Compound, Symmetry, System, Method, Remark, CQ(⁹⁹Tc) [MHz]
monoclinic zirconium(IV) oxide, "P21/c, #14", "Tc(Zr), charge -3, spin 1, about C1 symmetry, nucleus: Tc with 4 O at 1.98 to 2.13 Å and 2 Zr at 2.71 to 2.75 Å, part of the defect and with the most spin", r2SCAN on HSE06 geometries, not checked against measurements; this charge is never the stable one; the ground state is unsure, -25.5